According to r2SCAN with spin–orbit coupling, rhombohedral cesium hexafluoroaurate (CsAuF6) [R-3, No. 148] has an energy separation of the spin-split valence bands of 0.00 meV, a valence-band spin-splitting strength αv of 0.00 eV Å, a spin splitting of the conduction band of 0.00 meV and a spin-splitting parameter α of the conduction band of 0.00 eV Å.